DFT results

| formula | space group | system | theory | remark | ⁹¹Zr anisotropic hyperfine coupling constant b (A∥ = a + 2b) [MHz] |
|---|---|---|---|---|---|
| monoclinic zirconia | No. 14 | Ba_Zr, charge -1, spin 1/2, about C1 symmetry, nucleus: Zr with 7 O at 2.01 to 2.74 Å, 2.74 Å from the atom with the most spin | DD-PBE0 on HSE06 geometries | this charge is never the stable one; the isotropic part lacks core polarization | 0.29 |
| HZO | No. 7 | N_O-Ta_Hf pair, polar orthorhombic phase, Hf and Zr in alternate (001) planes, charge +1, spin 1/2, on the O site with 2 Hf and 1 Zr at a mean 2.11 Å, about C1 symmetry, nucleus: Zr with 6 O at 2.03 to 2.26 Å and 1 N at 2.28 Å, 2.28 Å from the atom with the most spin | HSE06 | hardly checked against measurements for such a metal; this charge is never the stable one; the isotropic part lacks core polarization | -0.38 |